DFT results

We ran GGA-PBEsol on ordered InP₀.₂As₀.₄Sb₀.₄ (C2/m, No. 12) and found that its minimum optical phonon frequency ω_min at the Γ point (imaginary modes negative) is 42.73 cm⁻¹. We ran GGA-PBEsol on chalcopyrite CuBSe2 (I-42d) and found that its cell parameter a is 5.248 Å, its c is 9.647 Å, its ρ_calc is 5.807 g/cc, its average nearest-neighbor distance is 2.151 Å and its average nearest-neighbor distance around B (CN = 4) is 2.082 Å. When ordered Ga₀.₈Al₀.₂As₀.₂Sb₀.₈ (R3m, No. 160) is calculated with HSE, the cell volume per atom is 27.8 Å3/atom. We ran PET-OMat-S (machine-learned potential) on Co₂NiAl₃ (C2/m, No. 12) (-3% biaxial strain in the (001) plane) and found that its cell volume per atom is 11.9 Å3/atom. We ran rVV10 on ordered Sn₂Te₀.₅S₂.₅ (Cm, No. 8) (remark: doubtful: the cell and its end members may not have kept one structure) and found that its alloy formation enthalpy from the P-3m1 parent compounds Sn₂Te₃ and Sn₂S₃ is 7.078 meV per atom. When VWCr₂ (Fm-3m, No. 225) is calculated with PET-OMAD-S (machine-learned potential), the speed of sound (longitudinal, polycrystalline) is 5.717 km s⁻¹, the polycrystalline transverse sound velocity is 2.840 km s⁻¹ and the Debye temperature ΘD from the average sound velocity is 406.5 K. We ran GGA-PBEsol on FrPdH2 (Cmcm) and found that its Debye temperature ΘD from the average sound velocity is 128.4 K. When ordered PbSnSeTe₀.₅S₀.₅ (Cm, No. 8) (+1.6% uniaxial strain along [010]) is calculated with HSE, the cell volume per atom is 29.4 Å3/atom.